Computed values

compound & symmetry & system & method & remark & result \\
\hline
orthorhombic AlGa$_3$PSb$_3$ & No. 25 & - & hybrid DFT (HSE06) & - & atomic volume 26.6 Å³/atom \\
Co5PtCu & I4mm & +2.25% shear strain between [110] and [001] & HSE12 & doubtful: the cells may be in different spin or electronic states, so their differences needn't come from the stated change & magnetization M 1.45 μB per atom \\